First-principles data

the reaction hfac* + NH3* → Hhfac* + NH2* on Rh(111), Hhfac: hexafluoroacetylacetone (enol), hfac: hexafluoroacetylacetonate / RPBE//rev-vdW-DF2 (remark: not checked against measurements) / reaction energy with each species adsorbed separately: 0.30 eV
bare (100)-oriented silicon surface with asymmetric dimers in a primitive (2×2) pattern, Zr atom (bonded to 3 N and 5 C, and to Si of the surface) of intact adsorbed ZrCp(NMe2)3, coverage 0.85 per nm² / r2SCAN on r2SCAN+rVV10 geometries (remark: partly dissociated, with a bond stretched by over 18%) / initial-state Bader charge of Zr (no core hole): 2.15 e
[Au(OH)(H₂O)] = [Au(OH)₂]⁻ + H⁺ in aqueous solution / r2SCAN-D4/SMD//B3LYP-D4 with no outer waters and a literature proton hydration energy (remark: the same calculation in ωB97M-V/SMD missed its lab check; the method's mean absolute error on like measurements is 4.0 log units) / acidity constant pK_a at 25 °C: 6.3
diamond (carbon), substitutional Ge impurity (Ge_C) / HSE06 hybrid DFT / nearest-neighbour distance d_NN of Ge (neighbour: C), charge 0: 1.76 Å / displacement of Ge from the lattice site in charge state 0: 0.00 Å
reaction Ti(CH3CH(CH3)O)4* → Ti(CH3CH(CH3)O)3* + CH3CH(CH3)O* on Si-terminated C54-TiSi2(111) / rev-vdW-DF2 / transition-state Ti–O bond length for the bond being broken: 2.96 Å / magnitude of the TS imaginary frequency with the slab atoms held fixed: 43 cm^-1 / Bader charge on the adsorbate in the transition state (net): -0.73 e / E_ZPE(TS) − E_ZPE(IS): -0.02 eV
interstitial N at the asymmetric 52.2° grain boundary (3 -4 0)/(2 -11 10) (Σ75) in bcc Mo, site ranked 47 of 147 from the most stable by a learned potential, 0.67 solute atoms per nm² / r2SCAN + Landauer transport (remark: this method missed its lab check on pure metals' clean boundaries) / ΔRA relative to the clean boundary: 0.059 fΩ m² / specific resistance: 1.00 fΩ m² / ⟨R⟩ for electrons impinging from the (3 -4 0) grain: 54.5 % / ⟨R⟩ for electrons impinging from the (2 -11 10) grain: 53.8 % / Landauer conductance per unit area: 0.5399 ×10¹⁵ S/m²
the gas-phase dissociation Co(CO)3(NO)⁺ → Co(CO)3⁺ + NO / ωB97M-V//ωB97X-D3(BJ) (remark: not checked against measurements; far from the other functionals; spin-contaminated) / dissociation energy at 0 K: 0.88 eV
an extra Mg atom in amorphous Si2N2O, mean over cells' lowest sites / r2SCAN+rVV10 on r2SCAN geometries (remark: not checked against measurements; a learned potential made the glass; the guest binds to a flaw of the glass in some cells) / transition level ε(0/2+) measured from the VBM: 1.38 eV